Task: estimate the PBEsol result for the band of the antisymmetric C-H stretch of CH3 bonded to C (the higher in wavenumber of 2 such; one mode per cell) at the reacting site after the step EtSH → SEt* + H* (EtSH dissociates at a bond to H) on clean Cu(111) (lateral cell size 0.9 nm²) (remark: not checked against measurements; the product may have lower forms).
Answer: surface-normal component of the infrared intensity per cell 0.3 km/mol

Q: What does PBEsol give for the band of the symmetric Si-H stretch of SiH2 bonded to two Ge (one mode per cell) at the reacting site after the step SiH2(g) → SiH2* (at the two atoms of one dimer (bare Ge and bare Ge)) on clean Si(001)-(2×1) surface (lateral cell size 2.4 nm²) (remark: not checked against measurements; the product may have lower forms; rough, from few k-points)?
A: The infrared band strength per cell, summed over the two in-plane axes is 0.3 km/mol.

Task: estimate the rev-vdW-DF2 result for the band of the Ge-H stretch of GeH bonded to three Si (one mode per cell) at the reacting site after the step Si-H* + MoO2Cl2 → Si-MoO2Cl* + HCl on dimerized 2×1 (100) surface of Si$_{0.5}$Ge$_{0.5}$ with one hydrogen atom chemisorbed on each dimer atom (lateral cell size 1.2 nm²) (remark: not checked against measurements; one random arrangement of the alloy; the product may have lower forms).
Answer: surface-normal component of the infrared intensity per cell 9.1 km/mol

Q: What does rev-vdW-DF2 give for the band of the antisymmetric C-H stretch of CH3 bonded to N (the highest in wavenumber of 3 such; one mode per cell) at the reacting site after the step N-H* + HfCp(NMe2)3 → N-Hf(C5H5)(NMe2)2* + HNMe2 on β-Si$_{3}$N$_{4}$(0001) with surface densities of 6.0 nm⁻² for NH$_{2}$ and 6.0 nm⁻² for NH (lateral cell size 1.5 nm²) (remark: not checked against measurements; the product may have lower forms)?
A: The surface-normal component of the infrared intensity per cell is 0.3 km/mol.

Q: What does rev-vdW-DF2 give for the band of the C-C stretch of CH bonded to two C and Hf (mixed with the bend of CH bonded to two C and Hf; the highest in wavenumber of 4 such; one mode per cell) at the reacting site after the step O-H* + Hf(MeCp)2Me(OMe) → O-Hf(MeCp)2(OMe)* + CH4 on hydroxylated (0001) surface of α-Al$_{2}$O$_{3}$ at a bridging OH coverage of 15.3 nm⁻² (lateral cell size 1.4 nm²) (remark: not checked against measurements; the product may have lower forms)?
A: The surface-normal component of the infrared intensity per cell is 0.1 km/mol.

Task: estimate the r2SCAN+rVV10 result for the band of the skeletal bend at N bonded to two C and Hf (mixed with the skeletal bend at Hf bonded to Ge and three N; the 2nd highest in wavenumber of 3 such; one mode per cell) at the reacting site after the step Ge-H* + Hf(NEtMe)4 → Ge-Hf(NEtMe)3* + HNEtMe on (2×1)-reconstructed Ge(100) surface with each dimer atom capped by a single H (lateral cell size 1.3 nm²) (remark: not checked against measurements; this method's intensities are noisy on Si and Ge, and weak ones by twofold or more; the product may have lower forms).
Answer: surface-normal component of the infrared intensity per cell 2.2 km/mol

Q: What does r2SCAN+rVV10 give for the band of the antisymmetric deformation of GeH3 bonded to Si (2 modes per cell) at the reacting site after the step GeH4(g) → GeH3* + H* (at the two atoms of one dimer (bare Si and bare Si)) on clean Si0.25Ge0.75(001)-2×1 (2.5 nm² cell) (remark: not checked against measurements; this method's intensities are noisy on Si and Ge, and weak ones by twofold or more; the product may have lower forms)?
A: The surface-normal component of the infrared intensity per cell is 1.6 km/mol.

Q: What does r2SCAN+rVV10 give for the band of the symmetric Ga-C stretch of CH3 bonded to Ga (mixed with the motion of the slab's own bonds; 2 modes per cell) at the reacting site after the step O-H* + GaMe3 → O-GaMe2* + CH4 on α-cristobalite SiO2(101) with 4.9 single silanols per nm² (1.6 nm² cell) (remark: not checked against measurements; the product may have lower forms; less sure, as it couples to atoms that were held)?
A: The surface-normal component of the infrared intensity per cell is 8.5 km/mol.

Task: estimate the PBEsol result for the band of the antisymmetric Mo-C stretch of C bonded to Mo and O (mixed with the skeletal bend at Hf bonded to seven O; the higher in wavenumber of 2 such; 2 modes per cell) at the reacting site after the step Mo(CO)6 → Mo(CO)5* + CO on hydroxylated monoclinic HfO$_{2}$($\bar{1}$11) with terminal and bridging OH densities of 2.3 and 2.3 nm⁻² respectively (lateral cell size 1.3 nm²) (remark: not checked against measurements; the product may have lower forms; rough, from few k-points).
Answer: infrared band strength per cell, summed over the two in-plane axes 64 km/mol

Q: What does PBEsol give for the band of the C-N stretch of NH bonded to C and Ru (mixed with the bend of CH bonded to two C and Ru; one mode per cell) at the reacting site after the step aniline → NHPh* + H* (aniline dissociates at a bond to H) on bare Ru(0001) (1.0 nm² cell) (remark: not checked against measurements; the product may have lower forms)?
A: The surface-normal component of the infrared intensity per cell is 0.4 km/mol.

Q: What does PBEsol give for the band of the wag of OH2 bonded to Ga (mixed with the bend of OH bonded to Ga; the higher in wavenumber of 2 such; 2 modes per cell) on GaN(0001), with OH on three in four of the top Ga atoms and H2O on the rest (1.0 nm² cell) (remark: not checked against measurements; the slab has an unscreened polarization field)?
A: The surface-normal component of the infrared intensity per cell is 170 km/mol.